DFT results

monoclinic Sc5CO5 (C2/m); r²SCAN; B_0: 171 GPa
tetragonal Nb3Al2 (P4/mbm); r2SCAN+rVV10; B_0: 168 GPa
tetragonal ordered Mg0.5Hg0.25Cd0.25S (I-42m); r2SCAN+rVV10; B_0: 61 GPa
MgSiAsP (Cc); r²SCAN; B_0: 72 GPa
Zr7O11N2 (P1); r²SCAN; B_0: 205 GPa
orthorhombic BaPt (Cmcm); r²SCAN; B_0: 47 GPa
Sr3Ga3TaSi2O14 (P321); r²SCAN; B_0: 106 GPa
orthorhombic Cs2Te3 (Cmc21); r²SCAN; B_0: 11 GPa
triclinic SrZnCr(PO4)2 (P-1); r2SCAN+U; B_0: 89 GPa
monoclinic Sr2PtZn3 (Cm); r²SCAN; B_0: 43 GPa
monoclinic Zr2NiGe2 (C2/m); r²SCAN; B_0: 151 GPa
rhombohedral Li2SeO4 (R-3); r²SCAN; B_0: 51 GPa
orthorhombic Y3CoO6 (Cmc21); r²SCAN; B_0: 142 GPa
monoclinic V5O12 (P21/c); r2SCAN+U; B_0: 48 GPa
Pt7Ag4 (C2/m); r²SCAN; B_0: 189 GPa
In2TeSe (R3m); r2SCAN+rVV10; B_0: 26 GPa